Simulation summary

DFT-PBEsol predicts that Mg₂Zn₂STe₃ (Pmm2) (ε = +3% along [100], all other strain components zero) (remark: doubtful) has an average electronic part of the relative permittivity of 6.896 and a polarization-averaged long-wavelength refractive index of 2.626.
DFT-PBEsol predicts that Cd₂SbAsS₄Br₂ (Cm) has an average electronic part of the relative permittivity of 9.250 and a polarization-averaged long-wavelength refractive index of 3.041.